rhombohedral Y2ZnFe3 in R-3m
functional: HISS
magnetic moment: 1.27 μB per atom

trigonal Ru7Al2 in P-3m1, using the Fe7Al2 cell parameters
functional: LDA
magnetic moment: 0.00 μB per atom

monoclinic VPb2Cl6 in C2/m
functional: PBEsol+SOC
magnetic moment: 0.33 μB per atom

cubic ZrIrCoAl in F-43m
functional: optB86b-vdW+SOC
magnetic moment: 0.25 μB per atom

cubic ordered Zr0.5Ti0.5F3 in Fm-3m
functional: SOGGA
remark: not the ground state
magnetic moment: 0.25 μB per atom

tetragonal Rh4Co in I4/m
functional: AM05
remark: doubtful: the run may have ended in a false, metastable or unconverged electronic or spin state
magnetic moment: 0.00 μB per atom

PtPdNi4 in F-43m
functional: WC
magnetic moment: 0.52 μB per atom

B2 CoHf in Pm-3m
functional: r2SCAN+SOC
remark: not the ground state
magnetic moment: 0.49 μB per atom

cubic Ba2IrZnO6 in Fm-3m
functional: PBEsol+SOC
remark: not the ground state
magnetic moment: 0.17 μB per atom

tetragonal FePb2 in P4_2/mnm
functional: BEEF-vdW
remark: not the ground state
magnetic moment: 0.54 μB per atom

B19 TiAu in Pmma, -2% biaxial strain in the (100) plane
functional: TPSS
magnetic moment: 0.47 μB per atom

tetragonal CoNi2 in I4/mmm, (001) in-plane biaxial strain of -1%
functional: optB88-vdW
magnetic moment: 0.97 μB per atom